Simulation summary

band alignment in G0W0 (on r2SCAN's bands) predicts that the (11-1) surface of Cs2HfI4Br2 in C2/m (against: water) (remark: about 0.4 eV more on a face of like energy) has a hole driving force for water oxidation (G0W0, pH 7) of 1.85 eV.